First-principles data

crystal & space group & case & functional & remark & result \\
\hline
Sn4Se3Te & - & sheet, +1.5% biaxial strain in its plane & MACE-MPA-0 (machine-learned potential) & - & total energy per atom referenced to zero strain 3.152 meV/atom; average in-plane stress (tensile positive) 0.665 N/m \\
cubic BeHg3S4 & P-43m, cubic & at 2 GPa & rMGGAC & - & hole effective mass (harmonic mean over directions) 0.923 m_0; median optical transition energy 6.177 eV \\
orthorhombic Ca2SmIr & Cmcm, orthorhombic & - & SevenNet-0 (machine-learned potential) & - & arithmetic mean of the Voigt and Reuss shear moduli 12.40 GPa; Hill-averaged Young's modulus 32.58 GPa; isotropic Poisson ratio (VRH) 0.313; polycrystalline P-wave velocity 2.795 km/s; shear sound speed (polycrystalline) 1.457 km/s; Debye characteristic temperature from elastic data 156.1 K \\
trigonal VPt2SSe5 & P3m1, trigonal & lattice parameters set to TaPt2SSe5 values & BEEF-vdW & doubtful: it relaxed to a cell whose proportions differ from the given one's by over 8% & total magnetic moment per atom 0.12 μ_B/atom \\
monoclinic In2Ga3P4Sb & Cm, monoclinic & +1.2% uniaxial deformation along [010] & GAM & - & CBM effective mass 0.09 m_0 \\
cubic MnAgCuAl & F-43m, cubic & - & PBEsol+SOC & - & total magnetic moment per atom 0.90 μ_B/atom \\
orthorhombic CsNpAgS3 & Cmcm, orthorhombic & under biaxial strain of +1.2% in the (001) plane & PBEsol & - & longest center-to-vertex distance in the Ag coordination polyhedron 2.522 Å; (001) out-of-plane strain -0.273 % \\
tetragonal HfZrN2O & I4mm, tetragonal & - & MS-B86bl & doubtful & hole effective mass (harmonic mean over directions) 0.590 m_0 \\
BeZn4Se5 & I-4 & on the lattice of BeCd4Se5 & TASK & - & hole effective mass (harmonic mean over directions) 0.376 m_0 \\
orthorhombic Na4Cr2O5 & Fddd, orthorhombic & - & PBE+U & - & V/N 12.7 Å3/atom \\
monoclinic lithium orthoniobate & C2/m, monoclinic & - & DD-RSH-CAM & - & calculated minimum direct band gap 5.075 eV \\
Sr2FeNbO6 & C2/m & - & SevenNet-0 (machine-learned potential) & not the ground state; without LO-TO splitting & highest phonon wavenumber at q = 0 (without LO–TO splitting) 743 cm^-1 \\